Calculated properties

MACE-MPA-0 (machine-learned potential) predicts that the (001) orthorhombic Ir5Rh4 surface (No. 71) (5.7 Å thick) has a surface energy σ of 2.79 J m-2.